Calculated properties

compound  symmetry  case  theory  remark  result  experiment
GaInSb2  P3m1  -  r2SCAN meta-GGA  doubtful  elastic modulus C44 20.21 GPa; ν (Hill average) 0.329; Vickers hardness HV from an empirical formula 2.738 GPa; vL (polycrystal) 3.583 km s⁻¹; shear sound speed (polycrystalline) 1.809 km s⁻¹; Debye temperature ΘD from the average sound velocity 190.0 K  -
wurtzite cadmium telluride  -  wurtzite starting geometry  Stillinger-Weber (force field)  -  elastic modulus C44 14.13 GPa; ν (Hill average) 0.269; vL (polycrystal) 2.894 km s⁻¹; shear sound speed (polycrystalline) 1.628 km s⁻¹; Debye temperature ΘD from the average sound velocity 165.8 K  CdTe (F-43m): Poisson's ratio 0.4, longitudinal speed of sound 3.08 km/s; CdTe (zinc blende, F-43m): Debye temperature 163 K (from elastic constants); CdTe (zincblende, F-43m): transverse speed of sound 1.7 km/s (300 K)
B2 AuMg  Pm-3m  -  DFT (PBE)  -  elastic modulus C44 49.84 GPa; ν (Hill average) 0.339; vL (polycrystal) 3.465 km s⁻¹; shear sound speed (polycrystalline) 1.712 km s⁻¹; Debye temperature ΘD from the average sound velocity 218.2 K  -
Cd3ZnSeTe3  R3m  -  Stillinger-Weber (force field)  -  elastic modulus C44 21.11 GPa; ν (Hill average) 0.296; vL (polycrystal) 3.713 km s⁻¹; shear sound speed (polycrystalline) 2.000 km s⁻¹; Debye temperature ΘD from the average sound velocity 211.8 K  -
AlGaO3  R3c  -  PET-OMAD-S (machine-learned potential)  -  elastic modulus C44 108.7 GPa  -
MgAc4HgGe2  R-3m  -  PET-OMat-S (machine-learned potential)  -  elastic modulus C44 12.74 GPa; ν (Hill average) 0.358; vL (polycrystal) 2.672 km s⁻¹; shear sound speed (polycrystalline) 1.258 km s⁻¹; Debye temperature ΘD from the average sound velocity 133.2 K  -
Cu2CdZnO4  P4/mmm  -  SevenNet-l3i5 (machine-learned potential)  -  elastic modulus C44 57.69 GPa; ν (Hill average) 0.364; vL (polycrystal) 5.613 km s⁻¹; shear sound speed (polycrystalline) 2.595 km s⁻¹; Debye temperature ΘD from the average sound velocity 393.5 K  -
Pb2TiMnO6  P4/mmm  -  SevenNet-l3i5 (machine-learned potential)  -  elastic modulus C44 82.02 GPa  -
Pt (platinum)  -  -  DFT-LDA  -  elastic modulus C44 79.85 GPa  C44 76.5 GPa (fcc)
CsCl-type LiHg  -  -  r2SCAN+D3(BJ)  -  elastic modulus C44 33.86 GPa; ν (Hill average) 0.270; vL (polycrystal) 2.673 km s⁻¹; shear sound speed (polycrystalline) 1.499 km s⁻¹; Debye temperature ΘD from the average sound velocity 191.7 K  -
ScTaO4  I-4m2  -  MACE-MPA-0 (machine-learned potential)  -  elastic modulus C44 40.73 GPa; ν (Hill average) 0.349; vL (polycrystal) 6.346 km s⁻¹; shear sound speed (polycrystalline) 3.058 km s⁻¹; Debye temperature ΘD from the average sound velocity 429.7 K  -
CuScO2  P63/mmc  on the lattice of CuGaO2  MACE-MPA-0 (machine-learned potential)  -  elastic modulus C44 13.22 GPa; ν (Hill average) 0.409  -
Al3PAs2  P3m1  cell parameters taken from Ga3PAs2  PET-OMAD-S (machine-learned potential)  -  elastic modulus C44 32.80 GPa; ν (Hill average) 0.288; vL (polycrystal) 6.161 km s⁻¹; shear sound speed (polycrystalline) 3.361 km s⁻¹; Debye temperature ΘD from the average sound velocity 399.5 K  -
cristobalite-type BPO4  I-4  -  PET-MAD-S 1.6 (machine-learned potential)  -  elastic modulus C44 68.43 GPa; ν (Hill average) 0.103; vL (polycrystal) 7.167 km s⁻¹; shear sound speed (polycrystalline) 4.768 km s⁻¹; Debye temperature ΘD from the average sound velocity 707.3 K  -
HfTaC2  P4/mmm  -  PET-OMat-S (machine-learned potential)  -  elastic modulus C44 168.6 GPa; ν (Hill average) 0.212; vL (polycrystal) 6.260 km s⁻¹; shear sound speed (polycrystalline) 3.783 km s⁻¹; Debye temperature ΘD from the average sound velocity 546.9 K  -
AuCu3-type ScPd3  -  cell parameters taken from LuPd3  DFT (PBEsol)  -  elastic modulus C44 76.04 GPa; ν (Hill average) 0.301; vL (polycrystal) 4.655 km s⁻¹; shear sound speed (polycrystalline) 2.483 km s⁻¹; Debye temperature ΘD from the average sound velocity 325.9 K  -
Ga2InP2Sb  P3m1  -  r2SCAN meta-GGA  -  elastic modulus C44 33.69 GPa; ν (Hill average) 0.253; Vickers hardness HV from an empirical formula 5.756 GPa; vL (polycrystal) 4.859 km s⁻¹; shear sound speed (polycrystalline) 2.795 km s⁻¹; Debye temperature ΘD from the average sound velocity 316.7 K  -
α-chromium  -  -  DFT (PBE)  doubtful  elastic modulus C44 97.78 GPa; ν (Hill average) 0.296; vL (polycrystal) 7.524 km s⁻¹; shear sound speed (polycrystalline) 4.053 km s⁻¹; Debye temperature ΘD from the average sound velocity 596.3 K  C44 100 GPa (bcc), Poisson's ratio 0.207, longitudinal speed of sound 6850 m/s (A2 (bcc), 323 K), transverse speed of sound 3980 m/s (A2 (bcc), 323 K), Debye temperature 630 K (low-temperature value)
Al2PAs  R3m  -  SevenNet-l3i5 (machine-learned potential)  -  elastic modulus C44 30.84 GPa; ν (Hill average) 0.301; Vickers hardness HV from an empirical formula 5.381 GPa; vL (polycrystal) 6.439 km s⁻¹; shear sound speed (polycrystalline) 3.438 km s⁻¹; Debye temperature ΘD from the average sound velocity 408.0 K  -
ReBC  P63mc  -  PET-OMat-S (machine-learned potential)  -  elastic modulus C44 95.67 GPa; ν (Hill average) 0.291; vL (polycrystal) 6.737 km s⁻¹; shear sound speed (polycrystalline) 3.655 km s⁻¹; Debye temperature ΘD from the average sound velocity 589.1 K  -
WZ aluminum arsenide  -  cell parameters taken from GaAs  GFN1-xTB (tight binding)  -  elastic modulus C44 20.78 GPa; ν (Hill average) 0.192; vL (polycrystal) 4.365 km s⁻¹; shear sound speed (polycrystalline) 2.694 km s⁻¹; Debye temperature ΘD from the average sound velocity 306.4 K  unstrained AlAs (F-43m): Poisson's ratio 0.27, longitudinal speed of sound 5.7 km/s (approximate, derived from GaAs/AlAs superlattice line frequencies with elastic model, along growth axis, Raman folded acoustic phonons); unstrained AlAs (cubic, F-43m): Debye temperature 417 K (300 K)
rock salt scandium bismuthide  Fm-3m  -  DFT (PBE)  -  elastic modulus C44 20.70 GPa  -
La2TiScO6  P4/mmm  -  SevenNet-0 (machine-learned potential)  -  elastic modulus C44 45.60 GPa  -
Al4Se3S  P3m1  -  PET-OMat-S+D3(BJ) (machine-learned potential)  -  elastic modulus C44 5.78 GPa  -